Computed values

monoclinic HfO₂ (P2₁/c, monoclinic), W incorporated on the Hf sublattice complexed with Y incorporated on the Hf sublattice, charge -1, spin 1, about C1 symmetry, nucleus: W with 7 O at 1.99 to 2.19 Å, part of the defect and with the most spin by hybrid DFT (HSE06) → local spin population from Voronoi analysis 1.505 electrons, atomic s spin population ρs (PAW sphere) 0.071 electrons, site-projected net spin of p character (PAW sphere) 0.006 electrons, Nd↑ − Nd↓ in the atom's PAW sphere 1.430 electrons, f-projected spin magnetization within the atom's PAW sphere 0.001 electrons